First-principles data

crystal, space group, functional, density [g/cm³], crystal binding energy relative to isolated atoms [eV per atom], density of states at the Fermi energy [per eV per atom]
BaIn2, Imma, r2SCAN, 6.23, 2.93, 0.184